Relaxed structures from a DFT study of the reaction WF6 → WF5* + F* (dissociative adsorption) on bare Pd(111)

They can include metastable forms and reference structures, such as a clean host or a free molecule. Learned potentials proposed many of the starting structures, and made any amorphous part.

A slab (F6Pd64W, net moment 25.1 μB), relaxed in r2SCAN+rVV10 with the first 32 atoms held:
71
Lattice="11.0037 0 0 -5.5019 9.5295 0 0 0 25" pbc="T T F"
Pd 0 1.589 6
Pd 2.751 1.589 6
Pd 5.503 1.589 6
Pd 8.254 1.589 6
Pd -1.375 3.971 6
Pd 1.375 3.971 6
Pd 4.127 3.971 6
Pd 6.878 3.971 6
Pd -2.751 6.354 6
Pd 0 6.354 6
Pd 2.751 6.354 6
Pd 5.503 6.354 6
Pd -4.127 8.736 6
Pd -1.376 8.736 6
Pd 1.375 8.736 6
Pd 4.127 8.736 6
Pd 1.375 0.794 8.246
Pd 4.127 0.794 8.246
Pd 6.878 0.794 8.246
Pd 9.629 0.794 8.246
Pd 0 3.177 8.246
Pd 2.751 3.177 8.246
Pd 5.503 3.177 8.246
Pd 8.254 3.177 8.246
Pd -1.375 5.559 8.246
Pd 1.375 5.559 8.246
Pd 4.127 5.559 8.246
Pd 6.878 5.559 8.246
Pd -2.751 7.942 8.246
Pd 0 7.942 8.246
Pd 2.751 7.942 8.246
Pd 5.503 7.942 8.246
Pd 0.002 -0.001 10.473
Pd 5.504 0 10.48
Pd 8.253 0 10.48
Pd -1.375 2.381 10.474
Pd 1.377 2.382 10.472
Pd 4.129 2.381 10.473
Pd 6.879 2.381 10.478
Pd -2.749 4.764 10.473
Pd 0.002 4.764 10.472
Pd 2.752 4.764 10.471
Pd 5.503 4.764 10.473
Pd -4.125 7.146 10.475
Pd -1.374 7.146 10.474
Pd 1.377 7.149 10.475
Pd 4.128 7.146 10.473
Pd -2.75 9.528 10.473
Pd 0.008 1.586 12.726
Pd 2.748 1.586 12.725
Pd 5.495 1.591 12.729
Pd 8.264 1.591 12.731
Pd -1.371 3.973 12.726
Pd 1.378 3.968 12.727
Pd 4.126 3.972 12.724
Pd 6.879 3.978 12.724
Pd -0.001 6.346 12.727
Pd 2.755 6.345 12.723
Pd -2.75 6.351 12.73
Pd 5.505 6.351 12.729
Pd -4.124 8.732 12.729
Pd -1.381 8.728 12.726
Pd 1.377 8.723 12.734
Pd 4.136 8.728 12.724
F 8.214 1.539 15.334
F 5.61 1.609 15.331
F 1.349 8.852 15.341
W 6.891 0.829 16.44
F 8.18 0.04 17.49
F 5.556 0.114 17.487
F 6.933 2.352 17.472

A slab (F6Pd64W, net moment 25 μB), relaxed in r2SCAN+rVV10 with the first 32 atoms held:
71
Lattice="11.0037 0 0 -5.5019 9.5295 0 0 0 25" pbc="T T F"
Pd 0 1.589 6
Pd 2.751 1.589 6
Pd 5.503 1.589 6
Pd 8.254 1.589 6
Pd -1.375 3.971 6
Pd 1.375 3.971 6
Pd 4.127 3.971 6
Pd 6.878 3.971 6
Pd -2.751 6.354 6
Pd 0 6.354 6
Pd 2.751 6.354 6
Pd 5.503 6.354 6
Pd -4.127 8.736 6
Pd -1.376 8.736 6
Pd 1.375 8.736 6
Pd 4.127 8.736 6
Pd 1.375 0.794 8.246
Pd 4.127 0.794 8.246
Pd 6.878 0.794 8.246
Pd 9.629 0.794 8.246
Pd 0 3.177 8.246
Pd 2.751 3.177 8.246
Pd 5.503 3.177 8.246
Pd 8.254 3.177 8.246
Pd -1.375 5.559 8.246
Pd 1.375 5.559 8.246
Pd 4.127 5.559 8.246
Pd 6.878 5.559 8.246
Pd -2.751 7.942 8.246
Pd 0 7.942 8.246
Pd 2.751 7.942 8.246
Pd 5.503 7.942 8.246
Pd 8.254 -0.001 10.469
Pd -1.373 2.381 10.471
Pd 1.379 2.382 10.467
Pd 4.129 2.388 10.477
Pd 6.878 2.382 10.472
Pd -2.751 4.765 10.472
Pd 0.001 4.766 10.468
Pd 2.751 4.774 10.481
Pd 5.5 4.766 10.479
Pd -1.369 7.144 10.479
Pd 1.384 7.143 10.482
Pd 4.121 7.143 10.481
Pd 6.874 7.144 10.476
Pd -5.499 9.527 10.468
Pd -2.746 9.528 10.468
Pd 0.008 9.525 10.481
Pd 0 1.589 12.724
Pd 2.75 1.582 12.724
Pd 5.502 1.59 12.727
Pd 8.253 1.594 12.721
Pd -1.38 3.968 12.721
Pd 1.366 3.956 12.708
Pd 4.12 3.967 12.731
Pd 6.879 3.97 12.722
Pd -2.752 6.353 12.726
Pd -0.004 6.351 12.728
Pd 5.504 6.361 12.731
Pd -4.12 8.74 12.723
Pd -1.38 8.739 12.726
Pd 1.377 8.738 12.73
Pd 4.138 8.751 12.708
Pd 2.751 6.353 12.818
F 3.336 4.654 15.104
F 0.977 5.962 15.127
F 4.506 6.757 15.143
F 2.153 8.062 15.096
W 2.74 6.357 15.667
F 2.19 5.308 17.09
F 3.274 7.404 17.097

A slab (F6Pd64W, net moment 25.1 μB), relaxed in r2SCAN+rVV10 with the first 32 atoms held:
71
Lattice="11.0037 0 0 -5.5019 9.5295 0 0 0 25" pbc="T T F"
Pd 0 1.588 6
Pd 2.751 1.588 6
Pd 5.502 1.588 6
Pd 8.254 1.588 6
Pd -1.376 3.971 6
Pd 1.376 3.971 6
Pd 4.127 3.971 6
Pd 6.878 3.971 6
Pd -2.751 6.354 6
Pd 0 6.354 6
Pd 2.751 6.354 6
Pd 5.502 6.354 6
Pd -4.127 8.736 6
Pd -1.376 8.736 6
Pd 1.376 8.736 6
Pd 4.127 8.736 6
Pd 1.376 0.794 8.246
Pd 4.127 0.794 8.246
Pd 6.878 0.794 8.246
Pd 9.629 0.794 8.246
Pd 0 3.177 8.246
Pd 2.751 3.177 8.246
Pd 5.502 3.177 8.246
Pd 8.254 3.177 8.246
Pd -1.376 5.56 8.246
Pd 1.376 5.56 8.246
Pd 4.127 5.56 8.246
Pd 6.878 5.56 8.246
Pd -2.751 7.942 8.246
Pd 0 7.942 8.246
Pd 2.751 7.942 8.246
Pd 5.502 7.942 8.246
Pd 2.753 -0.001 10.472
Pd 5.504 0 10.472
Pd -1.373 2.382 10.474
Pd 1.379 2.381 10.471
Pd 4.128 2.382 10.471
Pd 6.879 2.381 10.471
Pd -2.749 4.764 10.474
Pd 0.002 4.764 10.473
Pd 2.753 4.767 10.475
Pd 5.504 4.767 10.475
Pd -4.127 7.146 10.476
Pd -1.373 7.148 10.472
Pd 1.379 7.146 10.475
Pd 4.128 7.147 10.482
Pd -5.502 9.528 10.476
Pd 2.755 9.528 10.475
Pd 0.006 1.593 12.726
Pd 2.755 1.587 12.728
Pd 5.504 1.587 12.727
Pd 8.253 1.593 12.726
Pd -1.372 3.97 12.729
Pd 1.375 3.964 12.726
Pd 4.129 3.96 12.723
Pd 6.884 3.964 12.726
Pd 2.743 6.345 12.731
Pd 5.516 6.345 12.732
Pd -2.741 6.352 12.726
Pd -0.003 6.351 12.726
Pd -4.115 8.739 12.723
Pd -1.372 8.735 12.728
Pd 1.371 8.739 12.723
Pd 4.13 8.748 12.732
F 2.83 6.391 15.328
F 5.431 6.4 15.321
F 4.119 8.649 15.32
W 4.13 7.149 16.43
F 4.139 5.636 17.478
F 2.815 7.902 17.474
F 5.445 7.916 17.464

A slab (F6Pd64W, net moment 24.9 μB), relaxed in r2SCAN+rVV10 with the first 32 atoms held:
71
Lattice="11.0037 0 0 -5.5019 9.5295 0 0 0 25" pbc="T T F"
Pd 0 1.589 6
Pd 2.751 1.589 6
Pd 5.503 1.589 6
Pd 8.254 1.589 6
Pd -1.375 3.971 6
Pd 1.375 3.971 6
Pd 4.127 3.971 6
Pd 6.878 3.971 6
Pd -2.751 6.354 6
Pd 0 6.354 6
Pd 2.751 6.354 6
Pd 5.503 6.354 6
Pd -4.127 8.736 6
Pd -1.376 8.736 6
Pd 1.375 8.736 6
Pd 4.127 8.736 6
Pd 1.375 0.794 8.246
Pd 4.127 0.794 8.246
Pd 6.878 0.794 8.246
Pd 9.629 0.794 8.246
Pd 0 3.177 8.246
Pd 2.751 3.177 8.246
Pd 5.503 3.177 8.246
Pd 8.254 3.177 8.246
Pd -1.375 5.559 8.246
Pd 1.375 5.559 8.246
Pd 4.127 5.559 8.246
Pd 6.878 5.559 8.246
Pd -2.751 7.942 8.246
Pd 0 7.942 8.246
Pd 2.751 7.942 8.246
Pd 5.503 7.942 8.246
Pd 0.002 0.001 10.468
Pd -1.375 2.382 10.468
Pd 1.378 2.394 10.483
Pd 4.129 2.384 10.465
Pd 6.878 2.383 10.465
Pd -2.749 4.765 10.465
Pd 0.006 4.761 10.487
Pd 2.745 4.76 10.484
Pd 5.501 4.784 10.498
Pd -1.366 7.143 10.476
Pd 1.375 7.145 10.477
Pd 4.123 7.144 10.475
Pd -4.125 7.15 10.468
Pd -2.764 9.524 10.499
Pd 0.007 9.527 10.471
Pd 2.764 9.517 10.509
Pd 0.001 1.614 12.712
Pd 2.765 1.612 12.725
Pd 5.5 1.588 12.722
Pd 8.238 1.607 12.725
Pd 4.144 3.937 12.727
Pd -1.398 3.959 12.725
Pd 6.885 3.951 12.721
Pd -2.73 6.345 12.707
Pd 5.504 6.29 12.721
Pd -1.355 8.738 12.721
Pd -4.065 8.774 12.729
Pd 4.075 8.77 12.725
Pd 1.373 4 12.814
Pd 0.018 6.354 12.772
Pd 2.718 6.353 12.752
Pd 1.353 8.764 12.751
F 5.502 7.943 14.208
W 1.385 5.633 14.958
F 1.447 7.522 15.096
F 3.257 5.497 15.151
F -0.486 5.65 15.211
F 1.31 3.769 15.285
F 1.422 5.753 16.822

A slab (F6Pd64W, net moment 24.9 μB), relaxed in r2SCAN+rVV10 with the first 32 atoms held:
71
Lattice="11.0037 0 0 -5.5019 9.5295 0 0 0 25" pbc="T T F"
Pd 0 1.589 6
Pd 2.751 1.589 6
Pd 5.503 1.589 6
Pd 8.254 1.589 6
Pd -1.375 3.971 6
Pd 1.375 3.971 6
Pd 4.127 3.971 6
Pd 6.878 3.971 6
Pd -2.751 6.354 6
Pd 0 6.354 6
Pd 2.751 6.354 6
Pd 5.503 6.354 6
Pd -4.127 8.736 6
Pd -1.376 8.736 6
Pd 1.375 8.736 6
Pd 4.127 8.736 6
Pd 1.375 0.794 8.246
Pd 4.127 0.794 8.246
Pd 6.878 0.794 8.246
Pd 9.629 0.794 8.246
Pd 0 3.177 8.246
Pd 2.751 3.177 8.246
Pd 5.503 3.177 8.246
Pd 8.254 3.177 8.246
Pd -1.375 5.559 8.246
Pd 1.375 5.559 8.246
Pd 4.127 5.559 8.246
Pd 6.878 5.559 8.246
Pd -2.751 7.942 8.246
Pd 0 7.942 8.246
Pd 2.751 7.942 8.246
Pd 5.503 7.942 8.246
Pd 0.004 0.002 10.465
Pd 2.753 0.002 10.465
Pd 8.252 0 10.468
Pd -1.374 2.386 10.474
Pd 1.376 2.39 10.485
Pd 4.126 2.402 10.504
Pd 6.879 2.383 10.468
Pd -2.744 4.765 10.473
Pd 0.009 4.762 10.488
Pd 2.746 4.762 10.485
Pd 5.5 4.764 10.47
Pd -1.372 7.141 10.475
Pd 1.386 7.136 10.505
Pd 4.126 7.144 10.462
Pd 6.869 7.134 10.512
Pd 0 9.527 10.464
Pd -0.007 1.569 12.721
Pd 2.743 1.565 12.729
Pd 5.51 1.563 12.72
Pd 8.252 1.59 12.722
Pd 4.126 3.899 12.736
Pd 6.89 3.957 12.711
Pd -2.75 6.365 12.744
Pd 2.712 6.399 12.718
Pd 5.551 6.387 12.728
Pd -1.376 8.737 12.724
Pd -4.114 8.757 12.727
Pd 1.36 8.753 12.722
Pd 4.123 8.755 12.707
Pd -1.374 3.98 12.759
Pd 1.335 3.97 12.808
Pd -0.028 6.34 12.78
F 4.14 5.553 14.212
W -0.116 4.806 14.958
F -1.819 5.625 15.108
F -0.862 3.084 15.179
F 0.715 6.484 15.212
F 1.579 4.022 15.252
F -0.218 4.829 16.823

A slab (F6Pd64W, net moment 24.8 μB), relaxed in r2SCAN+rVV10 with the first 32 atoms held:
71
Lattice="11.0037 0 0 -5.5019 9.5295 0 0 0 25" pbc="T T F"
Pd 0 1.589 6
Pd 2.751 1.589 6
Pd 5.503 1.589 6
Pd 8.254 1.589 6
Pd -1.375 3.971 6
Pd 1.375 3.971 6
Pd 4.127 3.971 6
Pd 6.878 3.971 6
Pd -2.751 6.354 6
Pd 0 6.354 6
Pd 2.751 6.354 6
Pd 5.503 6.354 6
Pd -4.127 8.736 6
Pd -1.376 8.736 6
Pd 1.375 8.736 6
Pd 4.127 8.736 6
Pd 1.375 0.794 8.246
Pd 4.127 0.794 8.246
Pd 6.878 0.794 8.246
Pd 9.629 0.794 8.246
Pd 0 3.177 8.246
Pd 2.751 3.177 8.246
Pd 5.503 3.177 8.246
Pd 8.254 3.177 8.246
Pd -1.375 5.559 8.246
Pd 1.375 5.559 8.246
Pd 4.127 5.559 8.246
Pd 6.878 5.559 8.246
Pd -2.751 7.942 8.246
Pd 0 7.942 8.246
Pd 2.751 7.942 8.246
Pd 5.503 7.942 8.246
Pd -0.005 0.011 10.513
Pd -1.372 2.379 10.471
Pd 1.376 2.378 10.471
Pd 4.13 2.388 10.475
Pd 6.881 2.379 10.469
Pd -2.735 4.754 10.503
Pd 0.004 4.761 10.469
Pd 2.74 4.758 10.505
Pd 5.503 4.768 10.471
Pd -1.374 7.145 10.469
Pd 1.383 7.141 10.474
Pd 6.875 7.142 10.469
Pd 4.126 7.153 10.482
Pd -2.752 9.525 10.466
Pd 0.004 9.527 10.466
Pd 2.762 9.522 10.482
Pd 0.002 1.518 12.732
Pd 2.771 1.571 12.712
Pd 5.508 1.577 12.724
Pd 8.239 1.574 12.716
Pd 4.153 3.948 12.74
Pd -1.432 4 12.727
Pd 1.431 3.998 12.727
Pd 6.859 3.968 12.724
Pd -2.763 6.366 12.723
Pd 0.001 6.369 12.712
Pd -4.096 8.719 12.722
Pd -1.368 8.733 12.722
Pd 1.36 8.74 12.715
Pd 5.49 6.349 12.761
Pd 2.783 6.359 12.774
Pd 4.128 8.689 12.817
F -0.01 3.179 14.214
W 4.108 7.081 14.968
F 4.285 5.199 15.111
F 2.24 6.927 15.214
F 5.966 7.331 15.184
F 3.888 8.933 15.287
F 4.132 6.974 16.832

A slab (F6Pd64W, net moment 24.9 μB), relaxed in r2SCAN+rVV10 with the first 32 atoms held:
71
Lattice="11.0037 0 0 -5.5019 9.5295 0 0 0 25" pbc="T T F"
Pd 0 1.588 6
Pd 2.751 1.588 6
Pd 5.502 1.588 6
Pd 8.254 1.588 6
Pd -1.376 3.971 6
Pd 1.376 3.971 6
Pd 4.127 3.971 6
Pd 6.878 3.971 6
Pd -2.751 6.354 6
Pd 0 6.354 6
Pd 2.751 6.354 6
Pd 5.502 6.354 6
Pd -4.127 8.736 6
Pd -1.376 8.736 6
Pd 1.376 8.736 6
Pd 4.127 8.736 6
Pd 1.376 0.794 8.246
Pd 4.127 0.794 8.246
Pd 6.878 0.794 8.246
Pd 9.629 0.794 8.246
Pd 0 3.177 8.246
Pd 2.751 3.177 8.246
Pd 5.502 3.177 8.246
Pd 8.254 3.177 8.246
Pd -1.376 5.56 8.246
Pd 1.376 5.56 8.246
Pd 4.127 5.56 8.246
Pd 6.878 5.56 8.246
Pd -2.751 7.942 8.246
Pd 0 7.942 8.246
Pd 2.751 7.942 8.246
Pd 5.502 7.942 8.246
Pd 2.755 0.015 10.499
Pd -1.373 2.381 10.465
Pd 1.38 2.38 10.467
Pd 4.13 2.381 10.467
Pd 6.881 2.382 10.466
Pd -2.749 4.764 10.465
Pd 0.02 4.756 10.499
Pd 2.753 4.77 10.474
Pd 5.488 4.759 10.506
Pd -1.372 7.145 10.466
Pd 6.876 7.143 10.471
Pd 1.377 7.155 10.482
Pd 4.13 7.151 10.477
Pd 0.012 9.523 10.482
Pd 2.749 9.526 10.486
Pd 5.497 9.523 10.477
Pd 2.758 1.516 12.727
Pd -0.013 1.574 12.707
Pd 5.528 1.573 12.709
Pd 8.26 1.611 12.722
Pd -1.393 3.972 12.72
Pd 1.326 4 12.721
Pd 4.187 3.998 12.723
Pd 6.905 3.971 12.724
Pd -2.745 6.353 12.723
Pd -0.032 6.353 12.729
Pd 2.766 6.381 12.749
Pd 5.544 6.356 12.748
Pd -4.129 8.715 12.724
Pd -1.358 8.711 12.723
Pd 1.403 8.717 12.809
Pd 4.123 8.716 12.778
F 2.759 3.175 14.209
W 2.805 7.9 14.959
F 1.633 6.433 15.146
F 4.34 6.8 15.101
F 3.88 9.433 15.22
F 1.322 9.033 15.277
F 2.869 7.796 16.824
